With MS-B86bl, we obtain for δ-lithium aluminate a calculated widest band gap in the vicinity of the Fermi level of 6.433 eV and a calculated energy of the lowest unoccupied state relative to the highest occupied state of 6.433 eV. Calculations on the (11-20) face of BaPtTe in #194 (film 4.6 angstroms in thickness) with HSE12 yield a calculated energy gap of 0.87 eV. With PBEsol+DMFT, we obtain for a neutral Rb vacancy (11-fold site) in Rb4CuSi2O7 in P-1 (28-atom cell) a largest long-lived d-shell local moment in the paramagnetic state of 0.637 Bohr magnetons and a maximum short-time (τ = 0) d-shell moment of 0.817 Bohr magnetons. Calculations on a neutral Al vacancy in In2AlN3 in #186 (48 atoms/cell) with DD-RSH-CAM yield a calculated widest band gap in the vicinity of the Fermi level of 1.673 eV, a calculated energy of the lowest unoccupied state relative to the highest occupied state of 1.673 eV, a net μ_spin per cell of 3 Bohr magnetons and a highest spin moment of any atom of 0.762 Bohr magnetons.